Within LAK on r2SCAN geometries, a Zn atom (neighbours O at 1.95, 1.96 and 2.01 Å; H at 1.64 Å; nearest metal Ga at 2.83 Å; 1.64 Å from the defect) at interstitial H (charge -1; as H on metal; nearest metals Zn at 1.7 Å, Ga at 1.7 Å, Ga at 3.1 Å, In at 3.4 Å and In at 3.4 Å) in glassy InGaZnO4 (remark: such values missed their lab check; a learned potential made the glass; usually not the lowest form at this charge; includes a lasting rearrangement of the glass) is found to have a quadrupole coupling C_Q of ⁶⁷Zn of 21.1 MHz and a field-gradient asymmetry η of 0.72.